First-principles data

Compound, Space group, Theory, Remark, Formation energy [eV/atom]
Pt3Tl2SeS, R3m, PBEsol, -, -0.23
AuCu2GeTe4, P1, SevenNet-0 (machine-learned potential), -, -0.14
TaRh, Pmma, r2SCAN+rVV10, doubtful: it includes the strain energy of another functional's geometry, -0.49
PbCu3S2Se2, Fmm2, SevenNet-l3i5 (machine-learned potential), -, -0.22
Co5CuAl4, P4/mmm, r2SCAN, -, -0.35
PdPt2Ni8, C2/m, r2SCAN, -, -0.04
TiMo6, Fmmm, HSE06, -, -0.01
Ag4TeF2, I4/mmm, SevenNet-l3i5+D3(BJ) (machine-learned potential), -, -0.32
IrIn2BiO8, Cmmm, PBEsol, -, -1.19
Ta2SnTe4, Imm2, r2SCAN, -, -0.25
PtIn3, I4/mmm, HSE06, -, -0.11
Ag2PbSSe2, Cmc21, rSCAN, doubtful: it includes the strain energy of another functional's geometry, -0.17